Simulation summary

C26H38Ge2N4 (P-1) | hybrid DFT (HSE06) | theoretical E_gap 3.07 eV
LiTl3U2Se6 (C2/m) | hybrid DFT (HSE06) | theoretical E_gap 1.71 eV
RhK₃O₃ (No. 2) | hybrid DFT (HSE06) | theoretical E_gap 2.60 eV
Rh₄Ti₃Sc (No. 123) | DFT (r2SCAN) | theoretical E_gap 0.00 eV
Ge₂TeSe (No. 166) | hybrid DFT (HSE06) | theoretical E_gap 0.53 eV
Hg₂Se₂Br (No. 2) | r2SCAN+rVV10 | theoretical E_gap 1.15 eV
Cr₄CoTe₈ (No. 164) | hybrid DFT (HSE06) | theoretical E_gap 0.00 eV
AgTeSe₃ (No. 12) | hybrid DFT (HSE06) | theoretical E_gap 0.14 eV
Sr2Cu(SeO3)2Cl2 (P21/c) | r2SCAN+U | theoretical E_gap 2.14 eV
Ac₂LuSbO₇ (No. 74) | hybrid DFT (HSE06) | theoretical E_gap 4.01 eV
Ni₁₇S₁₈ (No. 166) | DFT (r2SCAN) | theoretical E_gap 0.00 eV
Zr₃Se₂ (No. 139) | hybrid DFT (HSE06) | theoretical E_gap 0.00 eV